At the MACE-MPA-0 (machine-learned potential) level, Co5 Ir2 Pt1 Ru2 (space group C2/m, no. 12) shows an enthalpy of formation of 0.09 eV atom⁻¹.
At the r2SCAN+D3(BJ) level, Ba8As4SeS (space group F-43m) (remark: doubtful: it includes the strain energy of another functional's geometry) shows an enthalpy of formation of -1.53 eV atom⁻¹.
According to r²SCAN, ordered Ge0.5Si0.5O2 (space group Pmmm, no. 47) has an enthalpy of formation of -2.35 eV atom⁻¹.
At the DFT-LDA level, Al3 As2 Ga2 N3 (space group C2, no. 5) (remark: doubtful: it includes the strain energy of another functional's geometry) shows an enthalpy of formation of -0.71 eV atom⁻¹.
At the mBEEF level, Ag1 Al6 Cu1 Ni2 (space group P3m1, no. 156) (remark: doubtful: it includes the strain energy of another functional's geometry) shows an enthalpy of formation of -0.43 eV atom⁻¹.
According to r²SCAN, Lu1 Sn2 Zn1 (space group P4/nmm, no. 129) has an enthalpy of formation of -0.38 eV atom⁻¹.
At the AM05 level, ordered Mg0.2Cd0.2Zn0.6Te (space group R3m, no. 160) (remark: doubtful: it includes the strain energy of another functional's geometry) shows an enthalpy of formation of -0.36 eV atom⁻¹.
According to GGA-PBEsol, Co1 Fe1 Ga4 Ru2 (space group I4mm, no. 107) has an enthalpy of formation of -0.27 eV atom⁻¹.
At the DFT-LDA level, Al5 Co2 (space group P63/mmc, no. 194) (remark: doubtful: it includes the strain energy of another functional's geometry) shows an enthalpy of formation of -0.52 eV atom⁻¹. Experimentally, it has a formation enthalpy of -70 kcal/mol (298 K).
At the GGA-PBEsol level, Ag2 In2 Sn1 (space group P4/mbm, no. 127) shows an enthalpy of formation of 0.02 eV atom⁻¹.
At the DFT-LDA level, Ru1 Ti1 V2 (space group F-43m, no. 216) (remark: doubtful: it includes the strain energy of another functional's geometry) shows an enthalpy of formation of -0.28 eV atom⁻¹.
According to GGA-PBEsol, Ga2 In3 N6 Sc1 (space group Pmm2, no. 25) has an enthalpy of formation of -0.47 eV atom⁻¹.
At the rev-vdW-DF2 level, Ba1 Ca1 La1 N2 (space group P2/m, no. 10) shows an enthalpy of formation of -1.02 eV atom⁻¹.
According to r2SCAN+D3(BJ), Nb1 S3 Se1 W1 (space group P21/m, no. 11) has an enthalpy of formation of -1.05 eV atom⁻¹.
At the rev-vdW-DF2 level, C1 Hf4 N3 (space group P-3m1, no. 164) (remark: doubtful: it includes the strain energy of another functional's geometry) shows an enthalpy of formation of -1.73 eV atom⁻¹.
At the r²SCAN level, Fr2 Mg1 Se2 (space group Ibam, no. 72) shows an enthalpy of formation of -1.43 eV atom⁻¹.
According to HSE, Cd2 I1 P3 (space group C2/c, no. 15) has an enthalpy of formation of -0.34 eV atom⁻¹.
At the r2SCAN-L level, Al3 Ga1 N3 Sb1 (space group P3m1, no. 156) (remark: doubtful: it includes the strain energy of another functional's geometry) shows an enthalpy of formation of -1.00 eV atom⁻¹.
At the SevenNet-0+D3(BJ) (machine-learned potential) level, a two-dimensional (2D) nanosheet of Cl6 Li2 Te1 (space group P-31m, no. 162) (number of layers: 1) shows an enthalpy of formation of -1.29 eV atom⁻¹.
At the r²SCAN level, Bi3 P6 Sb5 Se2 (space group Cm, no. 8) (remark: doubtful: it relaxed to a cell whose proportions differ from the given one's by over 8%) shows an enthalpy of formation of 0.07 eV atom⁻¹.
According to HSE, Au4 Pd3 Ti2 (space group C2/m, no. 12) has an enthalpy of formation of -0.51 eV atom⁻¹.
At the MACE-MPA-0 (machine-learned potential) level, Ni2CuTe6 (space group C2/m) (remark: doubtful: it includes the strain energy of another functional's geometry) shows an enthalpy of formation of -0.17 eV atom⁻¹.
At the r²SCAN level, Mo4 S8 Se2 Ti1 (space group Cm, no. 8) (remark: doubtful: it includes the strain energy of another functional's geometry) shows an enthalpy of formation of -0.99 eV atom⁻¹.
At the SCAN+rVV10 level, Mo5 Ta4 (space group Fmmm, no. 69) (remark: doubtful: it includes the strain energy of another functional's geometry) shows an enthalpy of formation of -0.15 eV atom⁻¹.